{"formula": "Al2O3", "case": "recoiling Al atom, corundum structure, bonded to 6 O, 190-atom cell at 0 K, kicked along [0.57 0.43 -1 -0.31], 3° from pointing at a bonded neighbour, on a line that passes 0.1 Å from the O atom 1.9 Å ahead, one trajectory after a recoil of 39.1 eV", "xc": "r²SCAN molecular dynamics", "kinetic energy of the struck atom (at 3.37 fs) [eV]": 32.18, "kinetic energy of the struck atom (at 4.73 fs) [eV]": 21.81, "kinetic energy of the struck atom (at 7.75 fs) [eV]": 3.12, "kinetic energy of the struck atom (at 10.98 fs) [eV]": 0.85, "kinetic energy of the struck atom (at 15.8 fs) [eV]": 0.46, "kinetic energy of the struck atom (at 24.09 fs) [eV]": 0.80}
{"formula": "Rh(CO)₂* → Rh(CO)* + CO* step on Si-terminated RhSi(011), MnP prototype, with b < a < c", "xc": "optB88-vdW//rev-vdW-DF2", "remark": "this method puts whole depositions too far uphill", "reaction energy (each species adsorbed separately) [eV]": 0.55}
{"formula": "Ti5Si3", "sg": "P63/mcm", "case": "Ti vacancy, site of multiplicity 4 and symmetry 3.2", "xc": "PBEsol + dilute-defect thermodynamics", "remark": "the same calculation in r2SCAN missed its lab check on diffusion in compounds", "effective (Arrhenius) formation energy at 300 °C (stoichiometric crystal) [eV]": 2.86, "effective (Arrhenius) formation energy at 300 °C (0.2 at.% excess Si) [eV]": 1.99, "effective (Arrhenius) formation energy at 300 °C (0.2 at.% excess Ti) [eV]": 3.40}
{"formula": "α-quartz SiO₂", "sg": "P3₂21, No. 154", "case": "substitutional arsenic on the silicon site complexed with substitutional fluorine on the oxygen site, in its lowest form at each charge", "xc": "DD-r²SCAN", "remark": "not checked against measurements", "transition level above valence band (0/-2) [eV]": 8.86, "pressure coefficient of the transition level's height above the valence band (0/-2) [meV/GPa]": -49, "pressure coefficient of the transition level's depth below the conduction band (0/-2) [meV/GPa]": 178}
{"formula": "Hf on W's site in free-standing monolayer 2H-WSe2", "xc": "rev-vdW-DF2", "remark": "such values missed their lab check", "transition level above valence band (+1/0) [eV]": -0.22, "transition level below conduction band (+1/0) [eV]": 1.82, "transition level relative to the vacuum level (+1/0) [eV]": -5.53, "transition level above valence band (0/-1) [eV]": 0.53, "transition level below conduction band (0/-1) [eV]": 1.07, "transition level relative to the vacuum level (0/-1) [eV]": -4.78}
{"formula": "In₂O₃ (amorphous)", "case": "In atom (with a share of the trapped electrons; neighbours O at 2.11, 2.20, 2.21 and 2.22 Å; nearest metal In at 3.11 Å; 1.69 Å from the defect) at an O vacancy (charge 0; the missing O was bonded to 3 In; nearest metals In at 1.7 Å, In at 2.0 Å, In at 2.6 Å, In at 3.8 Å and In at 3.8 Å)", "xc": "LAK on r²SCAN geometries", "remark": "such values missed their lab check, which had only other elements; a learned potential made the glass; it may ionize in a larger cell; the sign means little, as η is near 1", "quadrupole coupling C_Q of ¹¹⁵In [MHz]": -142, "field-gradient asymmetry η": 0.85}
{"formula": "diamond (C)", "case": "zinc substitutional, in its lowest form at each charge", "xc": "HSE06", "remark": "the spin is unsure", "transition level above valence band (0/-1) [eV]": 1.95, "pressure coefficient of the transition level's height above the valence band (0/-1) [meV/GPa]": 1, "pressure coefficient of the transition level's depth below the conduction band (0/-1) [meV/GPa]": 4}
{"formula": "bare (110) face of W", "case": "one impact of a neutral 25 eV F atom, incident along the normal, on a line that passes 0.87 Å from W at the top and 0.84 Å from W 2.1 Å below the top, slab at 0 K", "xc": "r²SCAN molecular dynamics", "remark": "one trajectory, not a mean", "kinetic energy of the atoms that stay (at the run's end, after 145 fs) [eV]": 3.05, "gain in potential energy (at the run's end, after 145 fs) [eV]": 3.96, "energy carried off by the damping that stands for the surrounding solid (at the run's end, after 145 fs) [eV]": 0.26}
{"formula": "rutile TiO₂", "sg": "P4₂/mnm, No. 136", "case": "substitutional gallium on the titanium site, charge +1, spin 1, about Cs symmetry, nucleus: O with 1 Ga at 2.02 Å and 2 Ti at 2.12 to 2.13 Å, with the most spin, mean of 2 alike", "xc": "HSE06", "isotropic ¹⁷O hyperfine coupling a [MHz]": -25.4, "axial ¹⁷O hyperfine coupling b (A∥ = a + 2b) [MHz]": -65.2, "quadrupole coupling eQVzz/h of ¹⁷O [MHz]": -13.8, "field-gradient asymmetry η": 0.13, "net spin on the atom (in its Voronoi cell) [electrons]": 0.878, "net s spin on the atom (in its PAW sphere) [electrons]": 0.013}
{"formula": "w-Ga₀.₇₅Sc₀.₂₅N with 6.25% O on the anion sublattice and 2.08% compensating vacancies on the cation sublattice", "case": "stress-free, one quasi-random Ga35Sc12N45O3 cell", "xc": "r²SCAN+rVV10", "mean Born effective charge of O (perpendicular to c) [e]": -2.18, "mean Born effective charge of O (along c) [e]": -2.92}
{"formula": "amorphous InGaZnO4 (cooled at 270 K/ps)", "case": "O atom (bonded to 2 Ga and 1 Zn; to 3 Ga and 1 Zn without the defect; 2.01 Å from the defect) at an O vacancy (charge +2; the missing O was bonded to 1 In, 1 Ga and 2 Zn; nearest metals Ga at 2.2 Å, In at 2.4 Å, Zn at 2.7 Å, Zn at 2.9 Å and Ga at 3.3 Å)", "xc": "HSE06 on r²SCAN geometries", "remark": "such values missed their lab check; a learned potential made the glass", "quadrupole coupling C_Q of ¹⁷O [MHz]": 5.05}
{"formula": "4H-SiC", "sg": "P63mc", "case": "Zn migration by the interstitial mechanism, path: the lowest for long-range travel within one plane, charge +2", "xc": "HSE06", "remark": "not checked against measurements", "lowest principal value of the saddle's elastic dipole less the ground state's orientation average (positive if it expands the crystal) [eV]": -6.3, "middle principal value of the saddle's elastic dipole less the ground state's orientation average (positive if it expands the crystal) [eV]": -1.9, "highest principal value of the saddle's elastic dipole less the ground state's orientation average (positive if it expands the crystal) [eV]": 12.8}
{"formula": "unsupported 8-cation-layer (110) slab cleaved from ferroelectric o-ZrO₂ (Pca21)", "case": "polar axis c, with 1 NH3 taken up on each face per 37 Å² cell", "xc": "one-shot HSE06 on r²SCAN+rVV10 orbitals and geometries", "remark": "not checked against measurements; sensitive to the arrangement of H; the k-mesh can miss a band edge", "electron affinity (from the bulk band edge, mean of both faces) [eV]": 1.25}
{"formula": "clean NiAl(110) surface", "case": "etch step HCl(g) → Cl (on 1 Al and 2 Ni) + H (on 1 Al and 1 Ni) (HCl breaking its H-Cl bond), 0.92 nm² cell", "xc": "transition-state theory on RPBE//r²SCAN+rVV10", "remark": "not checked against measurements", "log10 of the rate of crossing the barrier in s⁻¹ (from the gas at 1 Torr, per free site, 250 °C)": 1.1, "log10 of the rate of crossing the barrier in s⁻¹ (from the gas at 1 Torr, per free site, 600 °C)": 2.2}
{"formula": "the aqueous cleavage of the Si-O bond of Si(CH3)(OH)2-OSi(OH)3 (a cluster model of a low-k organosilicate) by acid hydrolysis with H3O⁺", "case": "3 further explicit waters, etchant at 1 mol/L, associative path", "xc": "PBE0-D3(BJ)/SMD//B3LYP-D4", "remark": "this method missed its lab check; the change with temperature is unreliable; probably too high, as the hydronium must stay beside the bond", "log10 of the Eyring rate per bond in s⁻¹ (80 °C, 1 mol/L of etchant)": -3.7, "log10 of the Eyring rate per bond in s⁻¹ (160 °C, 1 mol/L of etchant)": -2.5}
{"formula": "unsupported 5-cation-layer (111) slab cleaved from ferroelectric o-HfO₂ (Pca21)", "case": "polar axis c, with 1 H2O taken up on each face and 1 × (H⁺ taken off on the positive face and H⁺ added on the negative face) per 45 Å² cell", "xc": "r²SCAN+rVV10", "remark": "not checked against measurements", "spacing between cation layers 1 and 2 (counted from the polarization's positive face) [Å]": 2.950, "spacing between cation layers 2 and 3 (counted from the polarization's positive face) [Å]": 2.933, "spacing between cation layers 3 and 4 (counted from the polarization's positive face) [Å]": 2.938, "spacing between cation layers 4 and 5 (counted from the polarization's positive face) [Å]": 2.934}